monoclinic Zn5Sb2Br4 (C2, monoclinic), start: r²SCAN
functional: G0W0@r2SCAN
lowest direct r2SCAN+G0W0 bandgap: 2.32 eV
direct QP gap minus fundamental QP gap (G_0W_0 from r2SCAN): 0.00 eV